{"compound": "cubic V-Bi compound V15Bi", "space_group": "Pm-3m, No. 221", "method": "GGA-PBEsol", "net moment [μB/atom]": 0.00}
{"compound": "triclinic Re3Se4Cl", "space_group": "P-1, No. 2", "method": "r2SCAN+rVV10", "net moment [μB/atom]": 0.00}
{"compound": "monoclinic sodium cobalt fluoride (NaCo2F6)", "space_group": "C2, No. 5", "method": "r2SCAN+U", "remark": "the magnetic order is undecided", "net moment [μB/atom]": 0.00}
{"compound": "hexagonal Ca-Ni compound CaNi5", "space_group": "P6/mmm, No. 191", "method": "r²SCAN", "net moment [μB/atom]": 0.43}